short-circuited metal-ferroelectric-metal capacitor with (001)-oriented Pca21 Hf0.5Zr0.5O2 and RuAl(110) electrodes, 8 cation planes thick, ordered alloy, CsCl-type RuAl strained to fit the film, abrupt single-domain model, polarization counted from cubic fluorite, with 1/2 O removed and 1/2 F added for each outermost cation at its top interface by LDA on r2SCAN+rVV10 geometries (remark: not checked against measurements) -> difference between the polarities in the two interfaces' mean electron barrier (polarized up minus down) 0.33 eV, energy difference between the polarities (polarized up minus down) -0.22 J/m²
shorted FeCAP made of (001)-oriented Pca21 Hf0.5Zr0.5O2 and W(110) electrodes, 8 cation planes thick, ordered alloy, bcc W strained to fit the film, single domain, polarization counted from cubic fluorite, with Si in place of all the outermost cations at its top interface by TASK on r2SCAN+rVV10 geometries (remark: not checked against measurements; an interface reacted) -> difference between the polarities in the two interfaces' mean electron barrier (polarized up minus down) -0.60 eV
a shorted capacitor of polar (Pca21) Hf0.5Zr0.5O2 (111) between Ru(0001) electrodes, 6 cation planes thick, ordered alloy, hcp Ru strained to fit the film, abrupt single-domain model, polarization counted from cubic fluorite, with Al in place of the metal of the electrode's first plane at its top interface by LDA on r2SCAN+rVV10 geometries (remark: not checked against measurements) -> difference between the polarities in the two interfaces' mean electron barrier (polarized up minus down) -0.04 eV, energy difference between the polarities (polarized up minus down) 0.27 J/m²
shorted FeCAP made of (001)-oriented Pca21 Hf0.5Zr0.5O2 and (111)-oriented, tantalum-terminated TaN electrodes, 8 cation planes thick, ordered alloy, rock-salt TaN strained to fit the film, abrupt single-domain model, polarization counted from cubic fluorite, with 1 O added for each outermost cation at its top interface by RPBE on r2SCAN+rVV10 geometries (remark: not checked against measurements; an electrode reconstructed) -> difference between the polarities in the two interfaces' mean electron barrier (polarized up minus down) -0.42 eV, energy difference between the polarities (polarized up minus down) 0.19 J/m²